With HSE06, we obtain for a C vacancy near the interface of nitrided SiO2 on the polar faces of 4H-SiC (3.2 Å into the 4H-SiC from interface 2, the C face, (000-1), of 4H-SiC against nitrided SiO2, at a site bonded to 4 Si) (remark: one site in one model; includes a wider rearrangement of the stack; the carrier is trapped on other atoms nearby; involves a charge that breaks a bond of the interface's own; not converged with the cell's size; this method missed its lab check; includes rebonding) a vertical +2 → +1 trap level referenced to the VBM of 4H-SiC of 2.41 eV, a structural relaxation energy after vertical charging, q = +2 to q = +1 of 1.24 eV and a configuration-coordinate difference ΔQ between the +2 and +1 charge states of 13.9 amu^½ Å.